Computed values

According to r²SCAN+rVV10, the ligand transfer F* + SOCl2 → Cl* + SOFCl, which hands Cl to a top Mg atom (originally bonded to 5 F) on MgF2(110) facet (1.58 nm² supercell) (remark: the product has a lower form) has a r(Cl–Mg) for the newly formed bond, product of 2.44 Å.